Computed values

With DD-r2SCAN, we obtain for the (V_C–S_C) defect complex in cubic diamond (carbon) (spin state with total moment 0 μB for defect charge 0 and 1 μB for defect charge -1) a mass-weighted displacement ΔQ between the charge states (0/-1) of 0.46 amu^½ Å and a largest displacement of an atom between the charge states (0/-1) of 0.04 Å.

With rev-vdW-DF2, we obtain for O-precovered Rh(111) (11.9 O per nm²) with adsorbed CH3CO (in-plane cell area 1.01 nm²) a shortest bond from adsorbate C to surface Rh of 2.09 Å, a C-H bond length within the adsorbate of 1.10 Å, a C-C bond length within the adsorbate of 1.51 Å and a C-O bond length within the adsorbate of 1.20 Å.

Calculations on the solution-phase reaction CH3C(O)OOH + Si(OH)3(SiH(SiH3)2) → CH3COOH + Si(OH)3(OSiH(SiH3)2) (solvent: water) (1 M undissociated species in pure water, implicit solvent only) with r2SCAN-D4/SMD//B3LYP-D4 (remark: checked against only a few measurements) yield a Gibbs energy of reaction at 25 °C of -503.4 kJ/mol.

Calculations on an ordered monolayer of the phosphonic acid C2H7O3P (R-PO(OH)2 → RPO3H* + H*, R = ethyl, H* on a surface anion) on bare AlN(10-10) surface (2.59 × 10¹⁴ molecules/cm², 2 per cell) with BEEF-vdW on rev-vdW-DF2 geometries (remark: not checked against measurements; protons moved, so the layer isn't quite the equation's product) yield a reaction energy per molecule (from the uncoated surface and the gas, negative if favourable) of -6.25 eV.

Calculations on As_Ru in the outermost atomic layer of Ru(10-11) with RPBE on rescaled rev-vdW-DF2 geometries (remark: the same calculation in rev-vdW-DF2 missed its lab check on pure metals) yield a substitution energy (As taken from gaseous AsH3 minus 3/2 H2, Ru returned to solid Ru) of -2.02 eV and a segregation energy (from the like site 4.4 Å deep, negative if this site is favored) of -2.46 eV.

With RPBE//r2SCAN+rVV10, we obtain for the reaction Si-O-H* + GaMe3 → Si-O-GaMe2* + CH4 (next cycle's ligand exchange; following O-H* + SiCl4 → O-SiCl3* + HCl and then O-SiCl3* + H2O → O-SiCl2(OH)* + HCl and then O-SiCl2(OH)* + H2O → O-SiCl(OH)2* + HCl and then O-SiCl(OH)2* + H2O → O-Si(OH)3* + HCl; the grafted Si is bonded to one O of the surface) on low-cristobalite SiO2(101) carrying 4.9 single (Q³) SiOH groups per 100 Å² (in-plane supercell area of 1.63 nm²) (remark: r2SCAN+rVV10 missed its lab check on barriers) an activation barrier (from the adsorbed state) of 0.71 eV, a transition-state energy (relative to the separated reactants) of 0.79 eV, a reverse barrier (from the adsorbed products) of 1.52 eV and an overall barrier (largest rise from any state to a later one, desorption included) of 0.79 eV.

Calculations on an O atom (bonded to 3 In; 3.23 Å from the defect) at an O vacancy holding one H (charge +1; as H on metal; the missing O was bonded to 4 In; nearest metals In at 2.0 Å, In at 2.0 Å, In at 2.3 Å, In at 3.6 Å and In at 3.6 Å) in In-Ga-Zn oxide (amorphous, 5:1:3 metal atomic ratio) with HSE06 on r2SCAN geometries (remark: such values missed their lab check; a learned potential made the glass) yield a quadrupole coupling C_Q of ¹⁷O of 5.40 MHz.

Calculations on the product complex of the gas-phase ligand exchange Ni(CH2CHCH2)Cp + SiCl4 → NiCpCl + SiCl3CH2CHCH2 (2S+1 = 1) with ωB97X-D3(BJ) yield a Si-C distance (bond that the reaction forms) of 1.85 Å and a Si-C Mayer bond order (bond that the reaction forms) of 1.11.